Compound	Symmetry	System	Functional	Remark	Result
wurtzite AlN with Be on 25% of the cation sites and Si on 25% of the cation sites	-	stress-free, one quasi-random Al24Be12Si12N48 cell, uniform polarization reversal through the layered hexagonal structure	HSE06 on r²SCAN+rVV10 geometries	not checked against measurements	switching barrier 360.5 meV per formula unit
3C-SiC	F-43m	Sn-for-C substitution, defect conc. 1E20/cm3, q = +3, 3 unpaired e⁻, excl. free-carrier scattering	r²SCAN + T-matrix and Boltzmann transport	this method missed its lab check on dopants that give free carriers; the defect's scattering is probably a little low; leaves out scattering by the defect's spin or reorientation	mean phonon-defect scattering rate (2 THz) 2.9 ns⁻¹; mean phonon-defect scattering rate (3 THz) 410 ns⁻¹; mean phonon-defect scattering rate (4 THz) 83 ns⁻¹; mean phonon-defect scattering rate (6 THz) 48 ns⁻¹; mean phonon-defect scattering rate (8 THz) 150 ns⁻¹; mean phonon-defect scattering rate (12 THz) 150 ns⁻¹